DFT results

compound	symmetry	system	theory	remark	result
ZrSiO4	I41/amd	interstitial K	G0W0@r2SCAN + r2SCAN relaxation energies	a lower state may be missing; the carriers may be the host's own; the host's gap may be too narrow; the carriers probably lie mostly on the host's atoms; not converged with the cell's size; not checked against measurements	transition level ε(+/0) measured from the VBM 5.72 eV
low quartz (silica)	-	Be incorporated on the Si sublattice (Be_Si), spin magnetic moments of 1 and 0 μB in charge states +1 and 0, respectively	DD-r2SCAN	the same atoms are lower as another defect; the spin is unsure	transition level ε(+/0) measured from the VBM 2.31 eV; transition level ε(+/0) measured down from the CBM 8.27 eV
nitrogen incorporated in place of oxygen in an amorphous oxide of In, Ga and Zn in the atomic ratio 1:3:2	-	O site, first coordination shell in the undefected structure: 2 Ga (1.82, 1.83 Å) + 1 Zn (1.99 Å)	HSE06	a learned potential made the glass; not checked against measurements, and a related check on crystals missed; one site in one model	transition level ε(+/−) measured from the VBM 1.61 eV
α-quartz germanium dioxide	-	W incorporated on the Ge sublattice (W_Ge)	G0W0@r2SCAN + r2SCAN relaxation energies	spin-orbit coupling matters here, and is left out; less sure for a partly filled d or f shell; the host's gap may be too narrow; not converged with the cell's size; not checked against measurements	transition level ε(2+/+) measured from the VBM 3.92 eV
WO3 (tungsten trioxide)	P21/c, monoclinic	B interstitial (B_i)	HSE06	a lower state may be missing; a less sure level; not converged with the cell's size; may be too deep; the host's gap is unsure; this method missed its lab check	transition level ε(2+/+) measured from the VBM 2.90 eV; transition level ε(2+/+) measured down from the CBM 0.20 eV
cubic SrTiO3	Pm-3m	Ni on Ti's site	r2SCAN with HSE06 band edges	less sure for a partly filled d or f shell; the host's gap is unsure; this method missed its lab check	transition level ε(0/2−) measured from the VBM 1.40 eV; transition level ε(0/2−) measured down from the CBM 1.93 eV
2H-molybdenum disulfide	-	P interstitial (P_i)	r2SCAN+rVV10 with HSE06 band edges + a hydrogenic model with r2SCAN's band mass	a lower state may be missing	transition level ε(0/−) measured from the VBM 0.09 eV; transition level ε(0/−) measured down from the CBM 1.39 eV
nitrogen incorporated in place of oxygen in an amorphous oxide of In, Ga and Zn in the atomic ratio 1:1:2	-	O site coordinated by two In (2.04, 2.17 Å) and two Zn (2.07, 2.10 Å) in the pristine host	HSE06	a learned potential made the glass; not checked against measurements, and a related check on crystals missed; one site in one model	transition level ε(+/−) measured from the VBM 1.71 eV
B3 aluminum antimonide	-	Fe incorporated on the Al sublattice (Fe_Al)	r2SCAN+rVV10 with HSE06 band edges	spin-orbit coupling matters here, and is left out; less sure for a partly filled d or f shell; a charge may not be stable; this method missed its lab check	transition level ε(−/2−) measured from the VBM 1.68 eV; transition level ε(−/2−) measured down from the CBM 0.08 eV
bixbyite indium oxide	-	Fe interstitial (Fe_i)	HSE06	a lower state may be missing; less sure for a partly filled d or f shell; the host's gap may be too narrow; this method missed its lab check	transition level ε(3+/2+) measured from the VBM 1.33 eV; transition level ε(3+/2+) measured down from the CBM 1.28 eV
ζ-niobium pentoxide	-	Al interstitial (Al_i)	DD-RSH-CAM	a lower state may be missing; this method missed its lab check	transition level ε(3+/2+) measured from the VBM 4.08 eV; transition level ε(3+/2+) measured down from the CBM 0.88 eV
an adatom of Au on free-standing monolayer WS2 (2H) under 2% biaxial compression	-	-	rev-vdW-DF2	such values missed their lab check	transition level ε(+/0) measured from the VBM 0.05 eV; transition level ε(+/0) measured down from the CBM 1.82 eV; ε(+1/0) vs. vacuum -5.79 eV; transition level ε(0/−) measured from the VBM 1.54 eV; transition level ε(0/−) measured down from the CBM 0.33 eV; ε(0/-1) vs. vacuum -4.30 eV
alpha-alumina	-	O-site vacancy (V_O), spin magnetic moments of 1 and 0 μB in charge states +1 and 0, respectively	r2SCAN	this method missed its lab check	transition level ε(+/0) measured from the VBM 3.32 eV; transition level ε(+/0) measured down from the CBM 3.83 eV
C_Se defect in freestanding single-layer 2H-WSe2 at +2% biaxial strain	-	-	r2SCAN+rVV10	such values missed their lab check	transition level ε(0/−) measured from the VBM 1.18 eV; transition level ε(0/−) measured down from the CBM 0.27 eV; ε(0/-1) vs. vacuum -4.25 eV
corundum-type gallium oxide	-	B incorporated on the O sublattice (B_O)	r2SCAN with HSE06 band edges	a lower state may be missing; the host's gap may be too narrow; the carriers probably lie mostly on the host's atoms	transition level ε(3+/+) measured from the VBM 4.24 eV; transition level ε(3+/+) measured down from the CBM 0.40 eV
diamond cubic silicon	Fd-3m, cubic	substitutional La dopant (La_Si)	DD-RSH-CAM	not converged with the cell's size; less sure for a partly filled d or f shell; this method missed its lab check	transition level ε(+/0) measured from the VBM 0.52 eV; transition level ε(+/0) measured down from the CBM 0.57 eV; transition level ε(0/−) measured from the VBM 0.76 eV; transition level ε(0/−) measured down from the CBM 0.33 eV